Relaxed structures from a DFT study of Ti at the Σ19 (331)[1-10] symmetric tilt grain boundary in fcc Cu

They can include metastable forms and reference structures, such as a clean host or a free molecule. Learned potentials proposed many of the starting structures, and made any amorphous part.

A bicrystal and its third vector (Cu223Ti), relaxed in r2SCAN:
224
Lattice="10.1135 0 0 5.0567 11.0209 0.013 0.0001 0.0276 23.4056" pbc="T T T"
Cu 6.318 10.598 0.047
Cu 8.847 10.601 0.046
Cu 11.377 10.601 0.046
Cu 13.906 10.598 0.047
Cu 3.791 7.376 0.922
Cu 6.32 7.376 0.922
Cu 8.846 7.374 0.922
Cu 11.377 7.374 0.922
Cu 2.525 1.459 1.106
Cu 5.055 1.459 1.104
Cu 7.585 1.459 1.106
Cu 10.112 1.463 1.106
Cu 3.791 3.487 1.72
Cu 6.319 3.487 1.72
Cu 8.847 3.488 1.726
Cu 11.377 3.488 1.726
Cu 5.055 9.277 1.767
Cu 7.584 9.278 1.766
Cu 10.112 9.276 1.752
Cu 12.64 9.278 1.766
Cu 5.055 5.635 2.302
Cu 7.583 5.636 2.306
Cu 10.112 5.639 2.297
Cu 12.641 5.636 2.306
Cu 1.262 0.132 2.723
Cu 3.792 0.132 2.719
Cu 6.319 0.132 2.719
Cu 8.848 0.132 2.723
Cu 3.794 7.706 3.335
Cu 6.316 7.706 3.336
Cu 8.847 7.704 3.333
Cu 11.377 7.704 3.333
Cu 2.527 2.155 3.476
Cu 5.055 2.16 3.475
Cu 7.583 2.155 3.476
Cu 10.112 2.154 3.482
Cu 3.79 4.244 4.1
Cu 6.32 4.244 4.1
Cu 8.851 4.245 4.097
Cu 11.373 4.245 4.097
Cu 5.055 9.699 4.288
Cu 7.583 9.694 4.286
Cu 10.112 9.69 4.265
Cu 12.641 9.694 4.286
Cu 5.055 6.259 4.908
Cu 7.58 6.255 4.903
Cu 10.112 6.254 4.9
Cu 12.643 6.255 4.903
Cu 3.789 0.688 5.14
Cu 6.321 0.688 5.14
Cu 1.266 0.688 5.153
Cu 8.844 0.688 5.153
Cu 5.055 2.74 5.84
Cu 2.519 2.756 5.838
Cu 7.591 2.756 5.838
Cu 8.847 8.257 5.841
Cu 11.377 8.257 5.841
Cu 10.112 2.742 5.852
Cu 3.791 8.264 5.85
Cu 6.319 8.264 5.85
Cu 3.798 4.795 6.54
Cu 6.313 4.795 6.54
Cu 8.848 4.806 6.536
Cu 11.376 4.806 6.536
Cu 5.055 10.262 6.792
Cu 7.588 10.261 6.804
Cu 10.112 10.252 6.766
Cu 12.635 10.261 6.804
Cu 5.055 6.825 7.408
Cu 7.572 6.808 7.389
Cu 10.112 6.82 7.391
Cu 12.652 6.808 7.389
Cu 1.258 1.253 7.602
Cu 3.778 1.266 7.576
Cu 6.333 1.266 7.575
Cu 8.852 1.253 7.602
Cu 2.521 3.344 8.216
Cu 5.055 3.329 8.221
Cu 7.589 3.345 8.216
Cu 10.112 3.346 8.216
Cu 6.313 8.818 8.373
Cu 8.828 8.784 8.363
Cu 11.396 8.784 8.363
Cu 13.911 8.819 8.373
Cu 3.796 5.355 8.96
Cu 6.315 5.355 8.96
Cu 8.847 5.367 8.954
Cu 11.377 5.367 8.954
Ti 10.112 10.838 9.404
Cu 5.055 10.883 9.413
Cu 7.55 10.883 9.434
Cu 12.674 10.883 9.434
Cu 5.055 7.232 9.918
Cu 7.569 7.226 9.905
Cu 10.112 7.231 9.907
Cu 12.655 7.226 9.905
Cu 1.254 2.039 9.983
Cu 3.77 2.044 9.986
Cu 6.341 2.044 9.986
Cu 8.856 2.04 9.983
Cu 2.517 4.091 10.602
Cu 5.055 4.066 10.606
Cu 7.593 4.091 10.602
Cu 10.112 4.081 10.598
Cu 6.312 9.118 10.812
Cu 8.824 9.069 10.84
Cu 11.4 9.069 10.84
Cu 13.912 9.118 10.812
Cu 3.79 5.965 11.664
Cu 6.32 5.965 11.664
Cu 8.85 5.977 11.666
Cu 11.373 5.977 11.666
Cu 1.258 0.435 11.756
Cu 3.783 0.431 11.759
Cu 6.328 0.431 11.758
Cu 8.853 0.435 11.756
Cu 3.785 3.691 12.635
Cu 6.326 3.691 12.635
Cu 8.849 3.688 12.632
Cu 11.375 3.688 12.632
Cu 5.055 9.593 12.827
Cu 7.575 9.6 12.832
Cu 10.112 9.6 12.816
Cu 12.649 9.6 12.832
Cu 3.788 7.569 13.438
Cu 6.323 7.569 13.438
Cu 8.846 7.573 13.443
Cu 11.378 7.573 13.443
Cu 2.523 1.782 13.478
Cu 5.055 1.782 13.464
Cu 7.588 1.782 13.478
Cu 10.112 1.78 13.466
Cu 2.525 5.422 14.027
Cu 5.055 5.424 14.015
Cu 7.586 5.422 14.027
Cu 10.112 5.423 14.018
Cu 6.319 10.931 14.436
Cu 8.848 10.93 14.437
Cu 11.376 10.93 14.437
Cu 13.905 10.931 14.436
Cu 3.793 3.355 15.045
Cu 6.318 3.355 15.045
Cu 8.851 3.358 15.046
Cu 11.373 3.358 15.046
Cu 5.055 8.902 15.195
Cu 7.586 8.904 15.196
Cu 10.112 8.905 15.191
Cu 12.639 8.904 15.196
Cu 3.791 6.814 15.818
Cu 6.32 6.814 15.818
Cu 8.849 6.815 15.82
Cu 11.375 6.815 15.82
Cu 2.528 1.369 15.996
Cu 5.055 1.367 15.996
Cu 7.583 1.369 15.996
Cu 10.112 1.369 15.995
Cu 2.527 4.801 16.623
Cu 5.055 4.804 16.624
Cu 7.584 4.801 16.623
Cu 10.112 4.805 16.626
Cu 6.321 10.373 16.858
Cu 8.848 10.374 16.862
Cu 11.376 10.374 16.862
Cu 13.903 10.373 16.858
Cu 3.792 2.804 17.56
Cu 6.319 2.804 17.56
Cu 8.848 2.803 17.559
Cu 11.376 2.803 17.559
Cu 5.055 8.314 17.562
Cu 7.586 8.313 17.559
Cu 10.112 8.315 17.56
Cu 12.639 8.313 17.559
Cu 3.79 6.255 18.261
Cu 6.321 6.255 18.261
Cu 8.848 6.255 18.262
Cu 11.377 6.255 18.262
Cu 2.527 0.804 18.496
Cu 5.055 0.803 18.498
Cu 7.584 0.804 18.496
Cu 10.112 0.802 18.495
Cu 2.526 4.24 19.124
Cu 5.055 4.239 19.127
Cu 7.584 4.24 19.124
Cu 10.112 4.238 19.123
Cu 6.32 9.813 19.299
Cu 8.848 9.813 19.303
Cu 11.376 9.813 19.303
Cu 13.904 9.813 19.299
Cu 5.055 7.723 19.928
Cu 7.585 7.725 19.926
Cu 10.112 7.724 19.926
Cu 12.639 7.725 19.926
Cu 1.263 2.246 20.07
Cu 3.791 2.247 20.072
Cu 6.32 2.247 20.071
Cu 8.848 2.246 20.07
Cu 3.789 5.701 20.688
Cu 6.321 5.701 20.688
Cu 8.849 5.7 20.688
Cu 11.375 5.7 20.688
Cu 2.527 0.184 21.101
Cu 5.055 0.185 21.105
Cu 7.583 0.184 21.101
Cu 10.112 0.183 21.102
Cu 2.526 3.822 21.637
Cu 5.055 3.822 21.639
Cu 7.585 3.822 21.637
Cu 10.112 3.819 21.638
Cu 6.32 9.056 21.677
Cu 8.849 9.056 21.68
Cu 11.375 9.056 21.68
Cu 13.904 9.056 21.677
Cu 5.055 7.03 22.303
Cu 7.585 7.033 22.301
Cu 10.112 7.031 22.304
Cu 12.639 7.033 22.301
Cu 1.264 1.921 22.486
Cu 3.79 1.926 22.488
Cu 6.321 1.926 22.488
Cu 8.846 1.921 22.486
Cu 3.79 5.145 23.354
Cu 6.321 5.145 23.354
Cu 8.847 5.143 23.354
Cu 11.377 5.143 23.354
